{"formula": "copper at the coincidence-lattice interface of molybdenum (110) with the oxygen-terminated (0001) face of α-quartz SiO2", "case": "one solute atom per 1.19 nm², matched at 17:6 surface cells, rotated by 4.7°, SiO2 strained by -0.9% and -4.3%", "xc": "GGA-PBEsol", "remark": "not checked against measurements; an idealized interface, with no sites tried inside the SiO2; the partner has distorted", "segregation energy from a substitutional site in bulk Mo (negative if bound) (most stable site) [eV]": -1.41}
{"formula": "Cu2O", "sg": "Pn-3m", "case": "nitrogen-for-oxygen substitution complexed with hydrogen at an interstitial site (N_O–H_i), charge 0", "xc": "r²SCAN", "remark": "such values missed their lab check, which had only other elements", "initial-state Cu 2p binding-energy shift from the perfect crystal (one atom 3.6 Å from the defect's centre) [eV]": -0.05, "initial-state Cu 2p binding-energy shift from the perfect crystal (one atom 3.7 Å from the defect's centre) [eV]": -0.04, "initial-state Cu 2p binding-energy shift from the perfect crystal (mean over 2 atoms 4.0 Å from the defect's centre) [eV]": 0.08}
{"formula": "amorphous indium gallium zinc oxide with an atomic ratio of In:Ga:Zn = 2:1:1", "case": "Zn atom (bonded to 4 O; 1.97 Å from the defect) at an O vacancy (charge 0; the missing O was bonded to 1 In, 1 Ga and 1 Zn; nearest metals Ga at 1.5 Å, In at 1.7 Å, Zn at 2.0 Å, Ga at 3.1 Å and Zn at 3.5 Å)", "xc": "HSE06 on r2SCAN geometries", "remark": "such values missed their lab check; a learned potential made the glass", "quadrupole coupling C_Q of ⁶⁷Zn [MHz]": -21.5}
{"formula": "amorphous InGaZnO4 generated with a cooling rate of 3 K/ps", "case": "In atom (bonded to 6 O at 2.11 to 2.45 Å), defect-free, quenched sample 8", "xc": "r2SCAN with semicore states", "remark": "such values missed their lab check, which had only other elements; a learned potential made the glass", "quadrupole coupling C_Q of ¹¹⁵In [MHz]": 243}
{"formula": "the gas-phase reaction TaCl5(PH3) → TaCl5 + PH3", "xc": "CCSD(T)//PBE0-D3(BJ)", "remark": "not checked against measurements", "bond dissociation enthalpy at 298 K [kJ/mol]": 61.2}
{"formula": "AlAs", "case": "zirconium-for-aluminum substitution (Zr_Al)", "xc": "DD-RSH-CAM", "remark": "a further charge may be stable; this method missed its lab check", "highest stable charge [e]": 1, "lowest stable charge [e]": 0.00}
{"formula": "Rh(CH2CHCH2)(CO)2(ads) on RhAl(110) with Al/Rh termination", "xc": "optB88-vdW//rev-vdW-DF2", "remark": "the same calculation in rev-vdW-DF2 missed its lab check", "adsorption energy (negative if bound) [eV]": -2.89, "formation energy (against Rh(s), CH4(g), H2O(g) and H2(g)) [eV]": 4.55}
{"formula": "AlN(10-10) fully covered by NH2 on the top Al sites and H on the top N sites, one per site", "case": "reaction N-H* + ZrCp(NMe2)3 → N-Zr(C5H5)(NMe2)2* + HNMe2 (first ligand exchange), 0.93 nm² cell", "xc": "r2SCAN+rVV10", "length of the new Zr-N bond in the product [Å]": 2.08}
{"formula": "Nb", "sg": "Im-3m", "case": "nitrogen interstitial migration, at the highest saddle for diffusion in three dimensions, N next to 4 Nb", "xc": "r²SCAN", "remark": "rough, from a coarse k-mesh", "relaxation volume [Å³]": 9.8}
{"formula": "wurtzite ZnO with Na on 8.33% of the cation sites and In on 8.33% of the cation sites", "case": "stress-free, one quasi-random Zn40Na4In4O48 cell", "xc": "GGA-PBEsol", "remark": "not checked against measurements; the gap is narrow, which makes responses unsure", "static permittivity perpendicular to c (at fixed strain)": 10.66, "static permittivity along c (at fixed strain)": 11.65}
{"formula": "reaction Ru(acac)2(CO)2(g) + 6 Al(C2H5)3(g) → RuAl6(s) + 2 CH3CCC(CH3)O(g) + 11 C2H4(g) + 7 C2H6(g) + 2 CO(g) + H2(g) + 2 H2O(g)", "case": "acac: acetylacetonate", "xc": "rev-vdW-DF2", "remark": "this method missed its lab check, putting depositions too far uphill", "electronic reaction energy [eV]": 8.25, "reaction free energy with each gas at 1 bar (200 °C) [eV]": -4.55, "reaction free energy with each gas at 1 bar (300 °C) [eV]": -6.99, "reaction free energy with each gas at 1 bar (400 °C) [eV]": -9.38}
{"formula": "single Cu adatom on the Co(0001) surface whose outermost layer is one-quarter Si", "xc": "r2SCAN+rVV10", "remark": "this method missed its lab check on metal adatoms; the added element's arrangement is assumed", "adsorption energy from the free atom (negative if bound) [eV]": -3.009}